{"formula": "RhIn3 (100)", "sg": "P42/mnm", "xc": "DFT (r2SCAN)", "surface energy [J/m²]": 0.97}
{"formula": "NpCu4Al8", "sg": "I4/mmm", "xc": "the free ion's multiplets", "free f ion's effective moment at 300 K [μB]": 2.9}
{"formula": "HKMG stack (TiN gate, 1.8 nm HfO2 HK, 0.74 nm SiO2 IL, O plane containing 1 N)", "xc": "PBEsol interface lineup with HSE06 oxide band edges", "effective work function [eV]": 3.93}
{"formula": "NdRh4Ga4", "sg": "P4/nmm", "xc": "DFT (r2SCAN)", "volume [Å³ per atom]": 16.2}
{"formula": "LaIr3B2", "sg": "P6/mmm", "case": "(11-21) surface", "xc": "r²SCAN+rVV10", "surface energy [J/m²]": 2.08}
{"formula": "Os4B5", "sg": "P63/mmc", "xc": "DFT (r2SCAN)", "net magnetic moment [μB per atom]": 0.00}
{"formula": "La3GdO6", "sg": "Pm", "xc": "DFT (r2SCAN)", "formation energy [eV per atom]": -3.67}
{"formula": "AlGa2InAs4/Ga3InAs4 heterostructure with a cation-first interface and +0.4% strain in Ga3InAs4", "xc": "HSE06 with PBE spin-orbit shift and PBE potential alignment", "remark": "positive if it keeps its carrier in the second material", "conduction band offset [eV]": 0.243}
{"formula": "Ag Σ5(310) GB + Be + O", "xc": "VASP (PBEsol)", "boundary energy [J/m²]": -1.39, "work of separation [J/m²]": 1.56, "boundary expansion [Å]": 0.953}
{"formula": "BaAsS3", "sg": "P21/c", "case": "H at an interstitial site", "xc": "the study of a defect (r²SCAN+rVV10, against HSE06's band edges)", "defect's formation energy in mid-gap, under the growth that favours it [eV]": 1.10}
{"formula": "Nb3Ru2CuSn3", "sg": "Imm2", "case": "(010) surface, another cut", "xc": "DFT (r2SCAN)", "remark": "may be polar", "surface energy [J/m²]": 1.97}
{"formula": "InAs with 47% GaAs, doped with 10^19.2 cm⁻³ Be, grown at 500 °C with anion share 0.8 and 10^−1 bar of hydrogen, annealed at 400 °C", "xc": "HSE (33% exact exchange) defect and phase energies with PBEsol corrections in mass action", "log10 of the solubility per cm³": 17.60, "supersaturation [eV]": 0.497}
{"formula": "Pb2HfGeO6", "sg": "R3", "xc": "r²SCAN+rVV10", "calculated least direct gap [eV]": 3.72}
{"formula": "Zr3Al5Sn2 (010)", "sg": "Cmmm", "xc": "DFT (r2SCAN)", "work function [eV]": 4.15}
{"formula": "HO–Si(NH)–S–Si–SH dimer on a surface strained by +2%", "xc": "r²SCAN ΔSCF with a full core hole", "N 1s shift [eV]": -1.43, "Si 2p shift of the right atom [eV]": 1.30}
{"formula": "LaAu (110)", "sg": "Cmcm", "xc": "DFT (r2SCAN)", "surface energy [J/m²]": 0.97}
{"formula": "SrCCl", "sg": "C2/m", "case": "(001) surface", "xc": "r²SCAN+rVV10", "surface energy [J/m²]": 0.23}
{"formula": "La4Ir16B16H", "sg": "P-4", "case": "NM calculation", "xc": "DFT (r2SCAN)", "formation energy [eV per atom]": -0.59}
{"formula": "CaRh2Si2", "sg": "I4/mmm", "xc": "DFT (r2SCAN)", "volume [Å³ per atom]": 16.6}
{"formula": "Ni3As2S2", "sg": "P-3m1", "xc": "DFT (r2SCAN)", "calculated band gap [eV]": 0.00}
{"formula": "TiNbPt6", "sg": "P4/mmm", "case": "NM calculation", "xc": "DFT (r2SCAN)", "volume [Å³ per atom]": 15.4}
{"formula": "Bi2MgS4", "sg": "C2/m", "xc": "r²SCAN+rVV10", "formation energy [eV per atom]": -0.79}
{"formula": "NdCoSi2", "sg": "Cmcm", "case": "(110) surface", "xc": "RPBE", "adsorption energy of H by RPBE [eV]": -0.27, "adsorption energy of N by RPBE [eV]": -0.50, "adsorption energy of H less that of N by RPBE [eV]": 0.23}
{"formula": "Zn-doped CuI (10^15 cm⁻³) grown at 200 °C with an anion share of 0.85", "xc": "HSE (33% exact exchange) defect energies in mass action", "log10 of the holes per cm³": 20.24}
{"formula": "Si: the Si(001) surface with 1 B, 2 Cl and 3 Si added, structure aedfbe", "xc": "Our DFT code (PBEsol)", "energy from the start [eV]": -2.54}
{"formula": "MgHfN2", "sg": "R-3m", "xc": "r²SCAN+rVV10", "volume [Å³ per atom]": 11.1}
{"formula": "Li3CuSiS4", "sg": "Pnma", "xc": "DFT (r2SCAN)", "density [g/cm³]": 2.54, "energy above competing phases [meV/atom]": 26, "cohesive energy [eV/atom]": 3.89}
{"formula": "HMe2GeNMe2 precursor at a temperature of 200 °C", "xc": "B3LYP-D3(BJ)", "reaction energy on oxide [eV]": -0.58}
{"formula": "Mg-ZIF with F at the 2-position and H at the 4- and 5-positions of the linker", "xc": "Our DFT code (PBE-D4)", "density [g/cm³]": 0.743, "largest sphere that fits [Å]": 12.2}
{"formula": "LiNiF4", "sg": "C2/m", "xc": "DFT (r2SCAN)", "net magnetic moment [μB per atom]": 0.00}
{"formula": "Ir6Ga2B", "sg": "Fm-3m", "xc": "DFT (r2SCAN)", "density [g/cm³]": 17.58, "energy above competing phases [meV/atom]": 96, "cohesive energy [eV/atom]": 6.24, "states at Fermi level [per eV per atom]": 0.57}
{"formula": "+0.45% strained GaP with Mg doping of 1.2 × 10¹⁶ cm⁻³", "xc": "effective-mass theory with HSE06 parameters and dopant level", "remark": "the next with an even envelope", "splitting to the next level [meV]": 25.9}